Calculated properties

HCl* + * → Cl* + H* on Al/Ir-terminated IrAl(110), with * a surface site
functional: RPBE//rev-vdW-DF2
remark: the saddle is mainly another motion than the bond's breaking
forward barrier Ea,fwd, referenced to the adsorbed reactant: 0.18 eV
apparent activation energy relative to the gas-phase reactant: 0.16 eV

ligand-exchange equilibrium [Si(C₆H₅O₂)(OH)₃] + C₆H₆O₂ ⇌ [Si(C₆H₅O₂)₂(OH)₂] + H₂O in water, ligand, in any protonation state: catecholate
functional: ωB97M-V/C-PCM//B3LYP-D4 with no outer waters
remark: not checked against measurements, and ωB97M-V/SMD's mean absolute error on binding constants is 8.1 log units
log K at 25 °C: -2.6

vacancy-compensated Dy-doped Hf₀.₅Zr₀.₅O₂ (monoclinic, P21/c) with 18.8% Dy on cation sites and 4.69% vacancies on O sites, stress-free, one quasi-random Hf13Zr13Dy6O61 cell
functional: LDA
remark: not checked against measurements
direction-averaged optical permittivity: 4.92

CoSi (P2₁3), random distribution of interstitial nitrogen, 12.0 per 100 lattice sites, atoms at rest, averaged over directions
functional: r²SCAN + Kubo-Greenwood on PBEsol geometries
remark: not checked against measurements; unreliable and perhaps mostly an artifact, as the method gives even the perfect crystal a sizable resistivity; the host has few or slow carriers, so it may be off severalfold; run without spin, though such a defect may be magnetic; not fully relaxed
residual electrical resistivity: 374 μΩ-cm
residual electrical resistivity normalized by defect concentration: 31 μΩ cm per % of sites

tetragonal (P42/nmc) Hf0.5Zr0.5O2 with Sc on 6.25% of the cation sites and compensating vacancies on 1.56% of the O sites, clamped to the polar phase's (001) plane at -2% biaxial strain, in its own lowest orientation, one quasi-random Hf15Zr15Sc2O63 cell
functional: r²SCAN
remark: not checked against measurements
minimum pseudocubic lattice parameter: 4.950 Å
intermediate pseudocubic lattice parameter: 5.113 Å
longest cell edge in the pseudocubic setting: 5.152 Å

Al single atom + V_Se(top) + V_Se(bottom), same column, in free-standing 1H-WSe₂ monolayer
functional: HSE06+rVV10 on r²SCAN+rVV10 geometries
remark: not checked against measurements; assumes that the spin changes freely
Eb for penetration through the sheet, from the landing site: 1.87 eV

CdTe (F4̄3m), (111) intrinsic stacking fault, under 3% compressive strain along the plane's normal, counting the work against that constant stress, repeated every 51 Å
functional: HSE06 on r²SCAN geometries
remark: not checked against measurements; a shift away from the gap comes only from the repetition
calculated band-gap shrinkage: -0.016 eV
valence band edge shift with respect to the perfect crystal: -0.008 eV
conduction-band-edge shift with respect to the defect-free crystal, ΔE_CBM: 0.009 eV

CHCHCHCHCCHCHCH* on Al-terminated θ-CuAl₂(001)
functional: r²SCAN+rVV10//rev-vdW-DF2
remark: the same calculation in rev-vdW-DF2 missed its lab check
reaction energy of formation from gaseous CH₄ and gaseous H₂: 9.62 eV

amorphous oxide of In and Ga in the atomic ratio 1:5, O atom (bonded to 3 Ga; 2.90 Å from the defect) at interstitial H (charge -1; as H on metal; nearest metals Ga at 1.7 Å, Ga at 1.8 Å, Ga at 2.3 Å, Ga at 2.8 Å and In at 3.3 Å)
functional: HSE06 on r²SCAN geometries
remark: such values missed their lab check; a learned potential made the glass; usually not the lowest form at this charge
¹⁷O quadrupole coupling constant (C_Q): 4.88 MHz

α-cristobalite SiO2(101) with 4.9 single silanols per nm², O atom (in C7H5O2Ru; bonded to C; one of 2 alike) of the adsorbed product of the step O-H* + RuCpEt(CO)2 → O-Ru(C5H5)(CO)2* + C2H6, coverage 0.61 per nm²
functional: HSE06 ΔSCF on r²SCAN+rVV10 geometries
remark: not checked against measurements; the product may have lower forms
core-level O 1s binding-energy shift (relative to O bonded to C in gaseous RuCpEt(CO)2): 0.83 eV

ZnInGaO₄ (R3m), Fe substituting for In, ordered model, charge +2, 3 unpaired electrons
functional: HSE06
remark: its small supercell probably lowers the symmetry
smallest eigenvalue of the on-site force-constant matrix of Fe: 16.5 eV/Å²
middle eigenvalue of the on-site force-constant matrix of Fe: 21.2 eV/Å²
Fe self-force constant along the stiffest principal axis: 21.3 eV/Å²

gaseous TeHF, name: fluorohydridotellurium
functional: ωB97M-V//ωB97X-D3(BJ)
weight of Te-centered 5p orbitals in the relaxed anion's excess-electron orbital: 75 %
weight of F-centered 2p orbitals in the relaxed anion's excess-electron orbital: 17 %
fraction of the relaxed anion's excess-electron orbital outside the occupied free-atom shells: 5 %
RMS radius of the excess-electron orbital in the relaxed anion: 1.9 Å

out-diffusion of hydrogen at the stepped (321) surface of molybdenum, the most weakly bound atom of an adsorbed layer of 10.8 H atoms/nm² (6 per cell), with the others left on the surface, from its most stable site up to 2.15 Å deep to that on the surface
functional: r²SCAN+rVV10 on rescaled rev-vdW-DF2 geometries
remark: not checked against measurements; a lower route may have been missed
effective barrier for the overall process, ZPE not included: 0.26 eV

clean TiN(100), ordered monolayer of the carboxylic acid C7H6O2 (R-COOH → RCOO* + ½ H2, R = phenyl), 3.2 molecules per nm², 2 per cell
functional: optB88-vdW on rev-vdW-DF2 geometries
remark: this kind of calculation missed its lab check; such changes were mostly too negative; noisy by about 0.05 eV
coating-induced work function change: -0.09 eV

CsCl-type RuAl bicrystal with Mg-for-Ru substitution at its Σ5 (310)[001] symmetric tilt boundary, 1.18 solute atoms per nm²
functional: r²SCAN
remark: not checked against measurements
segregation energy from the same sort of site in bulk RuAl (negative if bound) at the most stable site: -1.07 eV

amorphous Si3N4 with 4.3 NH2 and 4.3 NH per nm², reaction [C5H7O2]* + MoOF4 → F* + [C5H7O2]MoOF3 at a full inhibitor layer of acetylacetone (enol) (bound by Hacac + NH2* → C5H7O2* + NH3; 3.4 per nm²), less one molecule per cell,, 1.16 nm² cell, gas at 10 Pa
functional: transition-state theory on HSE06-D3(BJ)//r²SCAN+rVV10
remark: not checked against measurements; an unconfirmed saddle; its edge-sharing tetrahedra may be unusually reactive; one patch of a glass that a learned potential made; the slab has a lower form; with estimated vibrations
log10[k(400 °C)/s⁻¹] for the adsorbed precursor state reacting: -5.6

water-solvated [SeO₂(OH)₂] complex, tetrahedral, singlet
functional: ωB97M-V/SMD//B3LYP-D4 with no outer waters
IAO-derived charge on the selenium atom: 2.54 e
mean q_IAO per OH ligand: -0.33 e
mean intrinsic atomic orbital (IAO) charge per oxo group: -0.94 e
q_IAO(most positive H): 0.449 e

amorphous HfO2 with 6.7 OH per nm², N atom (in C8H25HfN4; bonded to H, 2 C and Hf; donating an H bond to O) of reacted Hf(NMe2)4 (turned into C8H25HfN4 (with H from the slab, on Hf and O)), coverage 0.84 per nm²
functional: PBEsol ΔSCF on r²SCAN+rVV10 geometries
remark: not checked against measurements; one small patch, and a learned potential made the glass; other products may be lower
core-level shift (CLS) of N 1s referenced to the N atom with 2 C and one Hf as nearest neighbors in an isolated Hf(NMe2)4 molecule: 1.30 eV

bare Ru(0001) substrate, ordered monolayer of the phosphonic acid C12H24F3O3P (R-PO(OH)2 → RPO3H* + ½ H2, R = 12,12,12-trifluorododecyl), 3.17 molecules per nm², 1 per cell
functional: optB88-vdW on rev-vdW-DF2 geometries
remark: this kind of calculation missed its lab check; such changes were mostly too negative; noisy by about 0.05 eV
coating-induced work function change: -1.54 eV

reaction RhO(Cp)* → Rh(Cp)* + O* on Rh(111)
functional: r²SCAN+rVV10//rev-vdW-DF2
remark: this method puts whole depositions too far uphill; the slab's lower magnetic state isn't used
energy of reaction with all species adsorbed separately: -0.29 eV

AlN, Li interstitial, charge +1, no free-carrier scattering, 1e20 defects/cm³, averaged over directions
functional: PBEsol (partly with r²SCAN force constants) + T-matrix and Boltzmann transport
remark: the same calculation in r2SCAN missed its lab check on dopants that give free carriers; the defect's scattering is probably a little low
lattice contribution to thermal conductivity at 300 K including boundary scattering with Lb = 20 nm: 29.4 W/m-K
lattice contribution to thermal conductivity at 300 K including boundary scattering with Lb = 100 nm: 68.0 W/m-K
lattice contribution to thermal conductivity at 300 K including boundary scattering with Lb = 1000 nm: 137 W/m-K

Σ51 (551)[11̄0] symmetric tilt coincidence site lattice boundary in fcc Ag
functional: r²SCAN
remark: not checked against measurements
work of separation from the relaxed surface energies of the pristine crystal: 1.67 J/m^2
work of separation of the perfect crystal along the grain boundary planes: 2.13 J/m^2

H₂O₂ precursor or reactant on an unpassivated β-Ga₂O₃(010) surface, coverage 0.73 per nm², intact
functional: RPBE-D3//r²SCAN+rVV10
remark: the surface is metastable, as it has a lower form; at best metastable, as a reacted form is lower in r2SCAN+rVV10
electronic adsorption energy ΔE_ads, exothermic negative: -1.84 eV

short-circuited Ru(0001)/Hf₀.₅Zr₀.₅O₂(111)/Ru(0001) capacitor with a polar Pca2_1 film, 6 cation planes thick, ordered alloy, hcp Ru strained to fit the film, abrupt single-domain model, polarization counted from cubic fluorite, with W in place of all the outermost cations and 1 O added for each outermost cation at its top interface, polarized away from the top interface, at the interface that the polarization points toward
functional: r²SCAN+rVV10
remark: not checked against measurements; the film became distorted at an interface
Hf(film)–Ru(electrode) contacts per unit interface area: 13.3 per nm²
smallest interatomic separation between film-side Hf and electrode-side Ru: 3.00 Å
average length of interfacial contacts between Hf atoms of the film and Ru atoms of the electrode: 3.30 Å